Calculated properties

We ran PBEsol on Mn₂MoN (space group P6̄m2, no. 187) and found that its theoretical VBM–CBM gap is 0.0 eV.
We ran B3PW91 on In₂GaAlN₄ (space group Amm2, no. 38) (-1% uniaxial strain along [100]) and found that its theoretical VBM–CBM gap is 2.2 eV.
We ran HSE06 on Y2Ga2Se (space group R-3m) (+3% biaxial strain in the (0001) plane) and found that its theoretical VBM–CBM gap is 0.0 eV.
When HAlSO₅ (space group C2/c, no. 15) is calculated with HSE06, the theoretical VBM–CBM gap is 8.2 eV.
When K2RbAsF6 (space group Fm-3m) is calculated with evGW@r²SCAN, the theoretical VBM–CBM gap is 6.9 eV.
We ran rMS-RPBEl on WRuCu (space group I4mm, no. 107) (+2% biaxial strain in the (110) plane) and found that its theoretical VBM–CBM gap is 0.0 eV.
When Sb₃Te₂S₂ (space group C2/m, no. 12) is calculated with N12, the theoretical VBM–CBM gap is 0.0 eV.
We ran HSEsol+SOC on HfZr₃Pb₂As₂ (space group P3̄m1, no. 164) (P-3m1 order with 0% unlike pairs) and found that its theoretical VBM–CBM gap is 0.0 eV.
Measurements on unstrained SiC (6H, P63mc) find a band gap of 2.9 eV. We ran r²SCAN on 6H-SiC (space group P6₃mc, no. 186) (+3.6% shear strain between [11-20] and [1-100]) and found that its theoretical VBM–CBM gap is 2.1 eV.
We ran r²SCAN+D3(BJ) on LuSe₃ (space group Cmcm, no. 63) (on the lattice of ScSe3) and found that its theoretical VBM–CBM gap is 0.0 eV.
We ran PBEsol+DMFT on KPdF₆ (space group R3̄m, no. 166) (-1.2% uniaxial strain along [1-100]) and found that its theoretical VBM–CBM gap is 0.0 eV.
When Cd₇ZnSeTe₇ (space group R3m, no. 160) (+2% biaxial strain in the (0001) plane) is calculated with r²SCAN, the theoretical VBM–CBM gap is 0.8 eV.
When VSSe (space group Cm, no. 8) is calculated with HSE06+D3(BJ), the theoretical VBM–CBM gap is 0.6 eV.
We ran WC on Co4N (space group Pm-3m) (at 8 GPa) and found that its theoretical VBM–CBM gap is 0.0 eV.
When ZnCdHg₄S₂Se₄ (space group Cm, no. 8) (+4.5% biaxial strain in the (100) plane) is calculated with HSE06, the theoretical VBM–CBM gap is 0.4 eV.
We ran SCAN on PoSe₂ (space group R3̄m, no. 166) and found that its theoretical VBM–CBM gap is 0.4 eV.